Calculated properties

Crystal, Space group, System, Method, Hole mass (harmonic mean over directions) [m_e]
ordered Rb0.5K0.5CuC2, P-4m2, P = 6 GPa, rSCAN, 2.573
ordered NbCoSi0.25Ge0.75, P-43m, fixed V4Co4SiGe3 cell, DFT (PBEsol), 0.512